Simulation summary

CdSnO3 in R-3 (R-3 order with 62% unlike pairs) was studied in GGA-PBEsol, where its energy relative to the R-3 order with 25% unlike pairs equals 124.5 meV/atom. Within LDA, Tl-2212 (Ba$_{2}$CaCu$_{2}$Tl$_{2}$O$_{8}$) is found to have a density of states within about 0.4 eV of the Fermi level of 0.148 states/eV per atom. Within PBEsol+SOC, FePdTi$_{2}$ in P4/mmm is found to have a net moment of 0.10 μB/atom. PdNi$_{2}$ in P$\bar{3}$m1 ((0001) plane strained biaxially by +0.75%) was studied in rSCAN, where its density of states within about 0.2 eV of the Fermi level equals 1.230 states/eV per atom, its mean Fermi velocity equals 3.065 10⁵ m/s, its spin polarisation near the Fermi level equals -75.68 % and its largest spin moment on one atom equals 0.909 μB. Ba$_{4}$Sr$_{3}$MgSn$_{4}$ in Pm was studied in r²SCAN, where its volume equals 39.3 Å³/atom. LaRuZn$_{4}$ in F$\bar{4}$3m was studied in HSE06, where its theoretical band gap equals 0.00 eV. C$_{6}$H$_{9}$N$_{5}$Pd in P$\bar{1}$ (pressure: 8 GPa) was studied in HSE06+D3(BJ) (remark: doubtful), where its mean electron mass equals 3.36 m_e. Within GGA-PBEsol, Pu$_{2}$Ir in P$\bar{6}$2m is found to have a density of 16.99 g/cm³, a mean distance to the nearest neighbour of 2.885 Å, a lattice constant a of 7.465 Å and a lattice constant c of 4.134 Å. PdN$_{2}$F$_{14}$ in I4/m ((001)-plane biaxial strain: +4.5%, cell clamped out of plane) was studied in HSE06+D3, where its theoretical smallest direct gap equals 4.729 eV, its energy relative to the unstrained cell equals 2.822 meV/atom and its mean in-plane stress, positive in tension equals 1.490 GPa. Within GGA-PBEsol, Y5La3Sb8 in R-3m is found to have a volume of 30.5 Å³/atom. Within MACE-MPA-0 (machine-learned potential), Fe5Al4Ge in P4/mmm is found to have a shear modulus (Hill average) of 94.26 GPa, a Young's modulus (Hill average) of 233.6 GPa, an elastic constant C11 of 222.0 GPa, an elastic constant C12 of 112.3 GPa, an elastic constant C13 of 111.1 GPa and an elastic constant C33 of 228.6 GPa. LaBiIn$_{2}$O$_{6}$ in Pmn2$_{1}$ ((010)-plane biaxial strain: +1%, cell clamped out of plane) was studied in HSE06, where its theoretical smallest direct gap equals 3.986 eV and its median energy of the optical transitions equals 7.751 eV.